4H-SiC, doped with 10^20.5 cm⁻³ Al, grown at 2200 °C with anion share 1 was studied in HSE06 defect energies in mass action (remark: in holes, at the solubility limit), where its log10 of the doping limit per cm³ equals 19.38.